Compound & Space group & Case & Theory & Remark & Result \\
\hline
cadmium mercury telluride Cd₂HgTe₃ & I4̄m2, #119 & - & DFT-PBE & - & arithmetic mean of the Voigt and Reuss shear moduli 13.33 GPa; Young's modulus E in the Hill approximation 35.53 GPa; elastic tensor component C11 56.95 GPa; elastic tensor component C12 19.64 GPa; elastic tensor component C13 29.79 GPa; elastic tensor component C33 45.68 GPa \\
indium gallium selenide In₅GaSe₆ & - & free-standing 2D crystal & optB86b-vdW & - & theoretical energy gap 1.41 eV \\
cobalt nickel silicide CoNi₄Si₁₀ & I4/m, #87 & at 2.5 GPa & DFT-PBEsol & - & average volume per atom 12.7 Å³/atom \\
MnFePd₃Ni₃ intermetallic & P4̄m2, #115 & -0.5% uniaxial strain along [110] & DFT-PBE & - & ⟨ε_⊥⟩ 0.143 % \\
Ga₃AlB₂N₆ & Cm, #8 & - & DFT-r2SCAN & - & length of lattice vector a 11.11 Å; cell length b 2.985 Å; c lattice constant 7.000 Å; density 5.063 g/cc; average nearest-neighbour interatomic distance 1.700 Å; β angle of the conventional unit cell 105.1 deg \\
manganese nickel thallium phosphide Mn₁₂Ni₉Tl₂P₆ & Fm3̄m, #225 & - & DFT-PBE & - & maximum atom-resolved spin moment 0.000 μB \\
potassium zinc selenide K₆ZnSe₄ & P6₃mc, #186 & -1.5% biaxial strain in the (0001) plane & PET-OMat-S (machine-learned potential) & - & average volume per atom 32.8 Å³/atom \\
scandium niobium sulfide ScNbS₄ & P2/m, #10 & - & DFT (LDA) & - & D(E) averaged from about 0.2 eV below to about 0.2 eV above E_F 0.143 states/eV per atom \\
Be₂Cd₂SeTe₃ & C2, #5 & - & DFT-PBEsol & without LO-TO splitting & maximum zone-center phonon frequency (no LO-TO splitting) 478 1/cm \\
Hf₂CN & C2/m, #12 & -3% uniaxial strain along [100], other dimensions held & DFT-PBEsol & - & D(E) averaged from about 0.4 eV below to about 0.4 eV above E_F 0.199 states/eV per atom; energy relative to the unstrained structure 18.55 meV/atom; tension-positive uniaxial stress -16.36 GPa \\
inverse perovskite LiBaF₃ & - & +4.5% shear strain between [110] and [001] & MS2 & - & energy relative to the unstrained structure 3.373 meV/atom; τ 2.301 GPa \\
Ga6Al2NP7 & Pm & - & GFN1-xTB (tight binding) & - & compression modulus 70 GPa \\
Ge₃Si₇ & Cm, #8 & +2.4% uniaxial strain along [100], other dimensions held & DFT-PBE & - & average nearest-neighbour interatomic distance 2.407 Å; shortest Si nearest-neighbour distance 2.388 Å; longest Si bond length in the first coordination shell 2.470 Å \\
bismuth aluminum sulfide BiAlS₃ & R3c, #161 & at 0.5 GPa & DFT (LDA) & - & average volume per atom 20.3 Å³/atom \\
tin lead bromide SnPbBr₄ & P2/m, #10 & +1.8% shear strain between [010] and [001] & DFT (LDA) & - & orientationally averaged effective hole mass (harmonic average) 0.880 m_0 \\
Pb2ZrTiO6 & Amm2 & - & HSE03 & - & theoretical energy gap 3.09 eV \\
Sc₂Ge₂Se₅ & - & free-standing 2D crystal, +1% biaxial strain in its plane & DFT (LDA) & - & m_e* 0.16 m_0 \\
chromium aluminum carbide CrAlC & R3̄m, #166 & - & rev-vdW-DF2 & - & D(E) averaged from about 0.2 eV below to about 0.2 eV above E_F 0.807 states/eV per atom \\
W4SeS7 & Cm & -2.4% biaxial strain in the (100) plane & HSE06@PBE & - & theoretical energy gap 1.38 eV \\
In5AlP5As & P3m1 & - & PBE+D4 & - & m_e* 0.06 m_0 \\
InBNSb & P6̄m2, #187 & - & vdW-DF-cx & without LO-TO splitting & maximum zone-center phonon frequency (no LO-TO splitting) 761 1/cm \\
Zr₂NbCN₂ & I4mm, #107 & - & DFT-r2SCAN & doubtful: it includes the strain energy of another functional's geometry & formation enthalpy -1.41 eV per atom \\
Rb2HfClI5 & I4mm & at 2 GPa & DFT-PBE & - & average volume per atom 38.0 Å³/atom \\
VFeNiSi & I-4m2 & at 4 GPa & DFT-PBE & - & average volume per atom 11.3 Å³/atom \\